InGaAsSb (space group R3m), (11-20) surface, 6.6 Å film
functional: RPBE
conduction band minimum below the vacuum level: 4.44 eV

cobalt nickel germanide (CoNiGe₂) (space group Pmc2₁, orthorhombic)
functional: PET-MAD-S 1.6 (machine-learned potential)
volume: 13.1 Å^3/atom